Computed values

When the band of the rock of BH2 bonded to two Ge (one mode per cell) at the reacting site after the step BH3(g) + H* → BH2* + H2(g) (at a surface Ge atom next to Ge) on H:Si(001)-2×1 (computational cell 2.4 nm² in area) is calculated with r2SCAN+rVV10 (remark: not checked against measurements; this method's intensities are noisy on Si and Ge, and weak ones by twofold or more; the product may have lower forms), the infrared intensity (per cell, field normal to the surface) is 0.0 km/mol.

When the band of the symmetric N-H stretch of NH2 bonded to Hf and Si (one mode per cell) at the reacting site after the step N-H* + HfCl4 → N-HfCl3* + HCl on alpha-cristobalite SiO₂ (101) surface carrying 4.9 × 10¹⁴ NH₂/cm² (computational cell 1.6 nm² in area) is calculated with r2SCAN+rVV10 (remark: not checked against measurements; one of several forms of this termination; the product may have lower forms), the infrared intensity (per cell, field normal to the surface) is 1.0 km/mol.